Computed values

DFT-HSE06 predicts that In₇P₂Sb₅ [Cm] has a calculated HOMO-LUMO gap of 0.017 eV. DFT-HSE06 predicts that a silver substitutional on copper (Ag_Cu) (site 2 of 3) in AlCuTi [Amm2] (1 in 12) has a density of states within about 0.4 eV of the Fermi energy of 0.360 states/eV per atom, a spin polarization near EF of -1.18 %, a total magnetization of the cell of 17.27 Bohr magnetons and a maximum local spin moment of 1.293 Bohr magnetons. DFT (LDA) predicts that an iridium substitutional on cobalt (Ir_Co) in CoGe₄Pd [R3̄m] (1 in 4) has a density of states within about 0.4 eV of the Fermi energy of 0.392 states/eV per atom. DFT-r2SCAN gives As₃Be₂PSi₂ [Pm] (remark: doubtful) an orientationally averaged effective hole mass (harmonic average) of 0.431 mₑ. DFT (LDA) predicts that a neutral aluminum monovacancy (V_Al) in Al₂HfMg [P4/mmm] (32-atom cell) has a density of states within about 0.4 eV of the Fermi energy of 0.353 states/eV per atom. r2SCAN+rVV10 predicts that an antimony substitutional on lead (Sb_Pb) (site 1 of 2) in Pb₇S₈Sn [I4/mmm] (1 in 14) (remark: doubtful) has an energy of substitution of 1.60 eV. r2SCAN+D3(BJ)-ATM predicts that the (100) surface of HfGeSe [P4/nmm] (11.1 Å film) (remark: doubtful: the gap is so narrow that the bands may be crossed or inverted) has a calculated VBM–CBM gap of 0.08 eV. TASK gives a neutral P-on-S antisite in NaPdPS4 [Fmmm] (28-atom cell) a total magnetization of the cell of 1.001 Bohr magnetons and a maximum local spin moment of 0.317 Bohr magnetons. vdW-DF3-opt1 predicts that a lanthanum substitutional on tantalum (La_Ta) (6-fold site) in AlC₃Ta₄ MAX phase (12.5% La) has a density of states within about 0.4 eV of the Fermi energy of 0.282 states/eV per atom. DFT-r2SCAN predicts that the (1 0 0) face of LaVO₃ (lanthanum vanadite) [Pnma] (11.0 Å film) (remark: not the ground state) has an E_surf of 1.39 J m-2. GW (G0W0@r2SCAN) predicts that neutral antisite cadmium on the zinc sublattice (Cd_Zn) in CdS₃TeZn₃ [R3m] (32-atom cell) has a calculated largest gap near EF of 1.867 eV and a calculated HOMO-LUMO gap of 1.867 eV. r2SCAN+rVV10 predicts that an iron substitutional on manganese (Fe_Mn) in MnAl (manganese aluminum) [Pm3̄m] (1 in 16) has a density of states within about 0.4 eV of the Fermi energy of 0.550 states/eV per atom, a spin polarization near EF of -37.96 %, a total magnetization of the cell of 49.94 Bohr magnetons and a maximum local spin moment of 3.369 Bohr magnetons. DFT-r2SCAN gives a (0001)-oriented film of Ti₃W₄ (about 13 Å thick ({111} on the underlying cubic axes), with Ta for the outermost W) an E_vac − EF of 3.76 eV. DFT-PBEsol predicts that Rb2MnI6 [Fm-3m] has a second-order elastic constant C11 of 13.62 GPa, a second-order elastic constant C12 of 13.47 GPa, a second-order elastic constant C44 of 8.09 GPa and a maximum local spin moment of 3.228 Bohr magnetons. DFT-PBEsol gives the (100) surface of IrO2 [P42/mnm] (9.0 Å film) an E_surf of 2.25 J m-2. In experiments on Sn (I41/amd), the mean surface energy is 0.68 J/m² (polycrystal). r2SCAN+SOC predicts that the (1 0 1) face of bct tin [I4/mmm] (12.8 Å film) (remark: doubtful) has an E_surf of 0.34 J m-2. LAK gives Mg₄O₂S₃SeTe₂Zn₄ [Pmm2] (remark: doubtful: it includes the strain energy of another functional's geometry) an energy of mixing ΔE_mix (reference states: Zn₈S₃O₂SeTe₂ and Mg₈S₃O₂SeTe₂, both in space group Pmm2) of 9.200 meV atom⁻¹. MS-B86bl predicts that a vanadium substitutional on manganese in Mn₂Pt₉Sn [P4/mmm] (1 in 4) has a density of states within about 0.4 eV of the Fermi energy of 0.678 states/eV per atom, a spin polarization near EF of 24.77 %, a total magnetization of the cell of 14.74 Bohr magnetons and a maximum local spin moment of 4.068 Bohr magnetons. DFT-r2SCAN gives a tin substitutional on antimony (Sn_Sb) in a sheet of AgGa₂S₅Sb (1 in 4) (remark: doubtful) an E_vac − EF of 4.08 eV. PET-MAD-S 1.6 (machine-learned potential) gives CuS₈Sc₅ [F4̄3m] a speed of sound (longitudinal, polycrystalline) of 6.040 km s⁻¹, a vt (polycrystal) of 2.990 km s⁻¹ and an elastic Debye temperature θD of 361.0 K. DFT-PBEsol gives the (0 0 1) face of BaBiBO₄ (barium bismuth oxyborate) [C2/m] (12.8 Å film) a calculated smallest direct gap of 3.462 eV. DFT-r2SCAN gives a strontium substitutional on actinium (Sr_Ac) in AcLi₂NaP₂ [P3̄m1] (25% Sr) a lattice parameter a of 4.397 Å, a lattice constant c of 7.228 Å, a ⟨dNN⟩ (dopant site, 6-fold coordination) of 3.193 Å and a volumetric strain based on volume per atom of -0.638 %. DFT-r2SCAN predicts that the (0 0 1) face of Ca₄InPd [C2/c] (11.2 Å film) has a density of states within about 0.2 eV of the Fermi energy of 0.555 states/eV per atom. DFT-r2SCAN predicts that a neutral palladium monovacancy (V_Pd) in CuHf₄Pd [P4/mmm] (54-atom cell) has an average outward breathing displacement of the defect's nearest neighbours of -0.021 Å and a maximum host-atom displacement Δr_max of 0.039 Å.